{"compound": "zinc oxide (ZnO)", "system": "Si_Zn–Ag_Zn center, charge +2, spin 1/2, about C1 symmetry, nucleus: Zn with 4 O at 1.96 to 1.98 Å, 3.1 Å from the atom with the most spin", "method": "PBEsol on HSE06 geometries", "remark": "the sign means little, as η is near 1", "quadrupole coupling constant of ⁶⁷Zn [MHz]": -4.84}
{"compound": "IGZO (InGaZnO4)", "space_group": "P2/m", "system": "N_O–N_O center, Ga and Zn ordered in rows, charge +2, spin 1, on the O site with 2 Ga and 2 Zn at a mean 1.99 Å and the O site with 3 In and 1 Zn at a mean 2.12 Å, about C1 symmetry, nucleus: Zn with 3 O at 1.89 to 2.02 Å and 2 N at 2.01 to 2.19 Å, 2.01 Å from the atom with the most spin", "method": "DD-PBE0 on HSE06 geometries", "remark": "the ground state is unsure", "quadrupole coupling constant of ⁶⁷Zn [MHz]": -29.5, "atomic spin population (Voronoi partitioning) [electrons]": 0.037}